Q: What does rev-vdW-DF2//r²SCAN+rVV10 give for the reaction Mo(NtBu)2(NMe2)2 → Mo(NtBu)(NMe2)2* + NtBu* (Mo(NtBu)2(NMe2)2 = bis(tert-butylimido)bis(dimethylamido)molybdenum) at a full inhibitor layer of acetic acid (bound by AcOH → C2H3O2* + ½ H2; 7.4 per nm²) on clean W(110) (supercell area of 1.48 nm²) (remark: not checked against measurements; a surface atom is drawn up, over an unknown barrier; from a constrained structure, not a true saddle)?
A: The transition-state energy relative to the separated reactants is 7.80 eV, the reaction barrier from the adsorbed state is 8.36 eV and the ΔE$_{TS}$, inhibited minus uninhibited surface, each at its best site is 12.25 eV.